DFT results

Q: What does DFT-PBEsol give for NiAs-type nickel bismuthide (P6₃/mmc, #194) (crystal structure from r2SCAN)?
A: The ballistic conductance per unit area across the (0001) plane is 0.784 ×10¹⁵ S/m², the ballistic conductance per unit area across the (101̄0) plane is 0.882 ×10¹⁵ S/m², the ballistic conductance per unit area across the (112̄0) plane is 0.903 ×10¹⁵ S/m² and the ballistic conductance per unit area across the (101̄1) plane is 0.843 ×10¹⁵ S/m².

Task: estimate the r2SCAN with spin–orbit coupling result for PtPb (P6₃/mmc, #194) (crystal structure from r2SCAN).
Answer: ballistic conductance per unit area across the (0001) plane 0.540 ×10¹⁵ S/m², ballistic conductance per unit area across the (101̄0) plane 0.787 ×10¹⁵ S/m², ballistic conductance per unit area across the (112̄0) plane 0.782 ×10¹⁵ S/m² and ballistic conductance per unit area across the (101̄1) plane 0.705 ×10¹⁵ S/m²

Task: estimate the DFT-r2SCAN result for In (I4/mmm) (r2SCAN structure).
Answer: ballistic conductance per unit area across the (001) plane 1.08 ×10¹⁵ S/m², ballistic conductance per unit area across the (100) plane 0.964 ×10¹⁵ S/m², ballistic conductance per unit area across the (110) plane 1.04 ×10¹⁵ S/m², ballistic conductance per unit area across the (101) plane 1.02 ×10¹⁵ S/m² and ballistic conductance per unit area across the (111) plane 1.02 ×10¹⁵ S/m²

Task: estimate the DFT-PBEsol result for molybdenum boron carbide (Cmcm, #63) (r2SCAN cell and atomic positions, with b > a > c) (remark: the lattice has imaginary phonons at 295 K in one or more functionals).
Answer: ballistic conductance per unit area across the (001) plane 0.766 ×10¹⁵ S/m², ballistic conductance per unit area across the (100) plane 0.786 ×10¹⁵ S/m², ballistic conductance per unit area across the (010) plane 0.411 ×10¹⁵ S/m², ballistic conductance per unit area across the (110) plane 0.778 ×10¹⁵ S/m², ballistic conductance per unit area across the (101) plane 0.762 ×10¹⁵ S/m² and ballistic conductance per unit area across the (011) plane 0.759 ×10¹⁵ S/m²

Task: estimate the DFT-PBEsol result for L10 PdCd (crystal structure from r2SCAN).
Answer: ballistic conductance per unit area across the (001) plane 0.819 ×10¹⁵ S/m², ballistic conductance per unit area across the (100) plane 0.598 ×10¹⁵ S/m², ballistic conductance per unit area across the (110) plane 0.511 ×10¹⁵ S/m², ballistic conductance per unit area across the (101) plane 0.629 ×10¹⁵ S/m² and ballistic conductance per unit area across the (111) plane 0.606 ×10¹⁵ S/m²

Q: What does DFT-PBEsol give for PtBi2 (Pbca) (r2SCAN structure, axes a < b < c) (remark: without dispersion, so weakly bound layers or chains may lie too far apart)?
A: The ballistic conductance per unit area across the (111) plane is 0.201 ×10¹⁵ S/m².

Q: What does r2SCAN with spin–orbit coupling give for Ni3Sn-type La₃Al (crystal structure from r2SCAN)?
A: The ballistic conductance per unit area across the (0001) plane is 0.376 ×10¹⁵ S/m², the ballistic conductance per unit area across the (101̄0) plane is 0.530 ×10¹⁵ S/m², the ballistic conductance per unit area across the (112̄0) plane is 0.525 ×10¹⁵ S/m² and the ballistic conductance per unit area across the (101̄1) plane is 0.469 ×10¹⁵ S/m².

Q: What does TASK give for lutetium monosilicide (Cmcm, #63) (remark: not checked against measurements)?
A: The ballistic conductance per unit area across the (001) plane is 0.758 ×10¹⁵ S/m², the ballistic conductance per unit area across the (100) plane is 0.217 ×10¹⁵ S/m², the ballistic conductance per unit area across the (010) plane is 0.293 ×10¹⁵ S/m², the ballistic conductance per unit area across the (110) plane is 0.234 ×10¹⁵ S/m², the ballistic conductance per unit area across the (101) plane is 0.582 ×10¹⁵ S/m² and the ballistic conductance per unit area across the (011) plane is 0.716 ×10¹⁵ S/m².